First-principles data

NaIO3 (sodium iodate) (space group R3m, rhombohedral) by GW (G0W0@PBE) => calculated band gap 4.1 eV
BeO (beryllia) (space group Pm-3n, cubic), at p = 5 GPa by PBE0 => calculated band gap 7.9 eV [experimental value: BeO (wurtzite, P63mc) at ambient pressure: band gap = 10.63 eV (77 K, direct)]
TaTiN2 (tantalum titanium nitride) (space group P31m, trigonal) by HSE => calculated band gap 0.0 eV
YAg3Ge (yttrium silver germanide) (space group P4mm, tetragonal) by HSE => calculated band gap 0.0 eV
Ba2FeSbO6 (space group Fm-3m, cubic) by HSE (remark: not the ground state) => calculated band gap 3.0 eV
Ag3TiF7 (silver titanium fluoride) (space group Cm, monoclinic) by r²SCAN => calculated band gap 2.2 eV
YSc2InN (space group P4/mmm), +0.75% uniaxial strain along [110] by MS-B86bl => calculated band gap 0.0 eV
HfVF6 (hafnium vanadium fluoride) (space group Fm-3m, cubic), at the lattice parameters of HfNbF6 by DFT-LDA => calculated band gap 1.2 eV
Ta2NbWRu2 (space group Cmmm), -3% uniaxial strain along [001] by HSE => calculated band gap 0.0 eV
BaB2PbO6 (space group R-3), +1% biaxial strain in the (10-10) plane by DD-r2SCANH => calculated band gap 4.8 eV
Hf2TaC2 (hafnium tantalum carbide) (space group R-3m, rhombohedral), at the lattice parameters of Hf2ZrC2 by GGA-PBEsol => calculated band gap 0.0 eV
CaYNO (space group P4/mmm, tetragonal) by HSE => calculated band gap 1.8 eV
ScMo5 intermetallic (space group P4/mmm, tetragonal) by TPSS => calculated band gap 0.0 eV
NaCuHgSnSSe3 (space group P1, triclinic) by GGA-PBEsol (remark: doubtful: the gap is so narrow that the bands may be crossed or inverted) => calculated band gap 0.0 eV
Na2SiS3 (space group Cmc21), on the lattice of Ag2SiS3 by HSE => calculated band gap 4.1 eV
AuCN (aurous cyanide) (space group P6mm, hexagonal) by GW (G0W0@r2SCAN) => calculated band gap 1.9 eV